Calculated properties

crystal; space group; case; theory; result
BaZnO2 (barium zinc oxide); Cmcm; (010)-plane biaxial strain: +2%; DFT-PBEsol; "lowest optical phonon frequency at Γ (imaginary shown as negative) 65.55 cm^-1; lattice thermal conductivity at 300 K, averaged over x, y and z 3.453 W/m-K; isotropic average of the lattice thermal conductivity tensor at 300 K in the absence of isotopic disorder 3.468 W/m-K"
CaLaPd2As2 (calcium lanthanum palladium arsenide); P-3m1; -; DFT-PBEsol; lowest optical phonon frequency at Γ (imaginary shown as negative) 58.78 cm^-1
Ti5In; P-62m; +1% biaxial strain in the (0001) plane, other dimensions held; SevenNet-l3i5 (machine-learned potential); lowest optical phonon frequency at Γ (imaginary shown as negative) 50.78 cm^-1
Cd2STe; Pmn21; at 1 GPa; DFT-HSE06; lowest optical phonon frequency at Γ (imaginary shown as negative) 33.78 cm^-1
Ti6Al3C2N; Cm; (010)-plane biaxial strain: +2.4%; DFT-r2SCAN; lowest optical phonon frequency at Γ (imaginary shown as negative) 155.4 cm^-1
SnZrSi2O7; C2; same cell size and shape as SnZrGe2O7; MACE-MPA-0 (machine-learned potential); lowest optical phonon frequency at Γ (imaginary shown as negative) -40.52 cm^-1
TiAuZnSn; Pmmm; -; DFT-r2SCAN; lowest optical phonon frequency at Γ (imaginary shown as negative) 42.64 cm^-1
delta′-Ti2N; I41/amd; (100)-plane biaxial strain: -1%; DFT-PBEsol; lowest optical phonon frequency at Γ (imaginary shown as negative) 223.3 cm^-1
K3Na6As2P; Immm; (010)-plane biaxial strain: +3%, cell clamped out of plane; DFT-r2SCAN; lowest optical phonon frequency at Γ (imaginary shown as negative) 38.37 cm^-1
Na3Ta2NbO9 (sodium tantalum niobium oxide); Cmmm; -; DFT-PBEsol; "lowest optical phonon frequency at Γ (imaginary shown as negative) -122.9 cm^-1; average high-frequency dielectric constant 5.491; long-wavelength index of refraction (isotropic average) 2.343"
NbMoRhAl5 intermetallic; Pmm2; -; MACE-MPA-0 (machine-learned potential); lowest optical phonon frequency at Γ (imaginary shown as negative) 101.9 cm^-1
Mg4ZrAg intermetallic; P4/mmm; -; DFT-PBEsol; lowest optical phonon frequency at Γ (imaginary shown as negative) 73.36 cm^-1